Calculated properties

When a (100)-oriented slab of In$_3$Au (around 10 Å in thickness) is calculated with r²SCAN, the work function is 3.99 eV.